Calculated properties

La2CuGaO6 (#14)
functional: DFT (r2SCAN)
density: 7.16 g/cm³
energy above competing phases: 36 meV/atom
cohesive energy: 5.74 eV/atom

chromous fluoride (#2)
functional: r²SCAN+U
density: 3.67 g/cm³
energy above competing phases: 47 meV/atom
observed: CrF2 (P21/c): density 3.79 g/cm³ (298 K)

Na5Fe2OsO8 (#2)
functional: DFT (r2SCAN)
density: 5.19 g/cm³
cohesive energy: 4.48 eV/atom

CsCoCrF6 (#12)
functional: r²SCAN+U
density: 4.25 g/cm³
energy above competing phases: -24 meV/atom

NiZrF6 (Fm-3m)
functional: r²SCAN+U
density: 3.41 g/cm³
energy above competing phases: 23 meV/atom

Ca3Pt4Ga4 (#217)
functional: DFT (r2SCAN)
density: 8.58 g/cm³
energy above competing phases: 51 meV/atom
states at Fermi level: 0.27 per eV per atom

TaMoTe2Se2 (#164)
functional: r²SCAN+rVV10
density: 8.00 g/cm³
cohesive energy: 4.75 eV/atom
states at Fermi level: 0.325 per eV per atom

InGeTe3 (#148)
functional: r²SCAN+rVV10
density: 5.93 g/cm³
energy above competing phases: -28 meV/atom
cohesive energy: 3.09 eV/atom

LiPt2Cu (Cmmm)
functional: DFT (r2SCAN)
density: 14.33 g/cm³
cohesive energy: 4.59 eV/atom
states at Fermi level: 0.68 per eV per atom

C14 CrBe2
functional: DFT (r2SCAN)
density: 4.09 g/cm³
energy above competing phases: 12 meV/atom
cohesive energy: 3.96 eV/atom
observed: density 4.34 g/cm³ (X-ray density)

Fe3Te3O14 (P1)
functional: r²SCAN+U
density: 5.88 g/cm³
energy above competing phases: 112 meV/atom

Hf2Ni (I4/mcm)
functional: DFT (PBE)
density: 12.76 g/cm³
cohesive energy: 6.19 eV/atom
states at Fermi level: 0.92 per eV per atom

sodium metaborate (#62)
functional: DFT (r2SCAN)
density: 2.42 g/cm³
energy above competing phases: 43 meV/atom
cohesive energy: 5.63 eV/atom
observed: NaBO2 (hexagonal, R-3c): density 2.464 g/cm³

cobalt difluoride (#12)
functional: r²SCAN+U
density: 4.89 g/cm³
observed: CoF2 (tetragonal, P42/mnm): density 4.46 g/cm³

NiVO3 (#62)
functional: r²SCAN+rVV10
density: 5.33 g/cm³
cohesive energy: 5.77 eV/atom

LaAuSn (#187), NSP calculation
functional: DFT (r2SCAN)
density: 9.42 g/cm³
cohesive energy: 4.45 eV/atom
states at Fermi level: 0.711 per eV per atom

Cs2KMoF6 (#225)
functional: DFT (PBE)
density: 4.17 g/cm³
energy above competing phases: -14 meV/atom
cohesive energy: 4.21 eV/atom
observed: density 4.32 g/cm³ (elpasolite, powder)

La3Pb5 (#63)
functional: DFT (r2SCAN)
density: 9.64 g/cm³
cohesive energy: 3.91 eV/atom
states at Fermi level: 0.682 per eV per atom

caesium ferrate (#62)
functional: r²SCAN+U
density: 4.36 g/cm³
energy above competing phases: 40 meV/atom

CsBaBi (#189)
functional: r²SCAN+rVV10
density: 5.47 g/cm³
energy above competing phases: 88 meV/atom
cohesive energy: 2.70 eV/atom

Mg(NO3)2 (Pa-3)
functional: r²SCAN+rVV10
density: 2.34 g/cm³
energy above competing phases: -159 meV/atom
cohesive energy: 4.16 eV/atom
observed: density 2.3 g/cm³ (cubic, approximate)

Ba4FeCrO4(CO3)2 (P1)
functional: r²SCAN+U+rVV10
density: 5.42 g/cm³
energy above competing phases: 52 meV/atom

CsPtTl (#194)
functional: DFT (PBE)
density: 7.94 g/cm³
energy above competing phases: 16 meV/atom
cohesive energy: 2.83 eV/atom
states at Fermi level: 0.39 per eV per atom

perovskite RbVF3
functional: r²SCAN+U
density: 4.37 g/cm³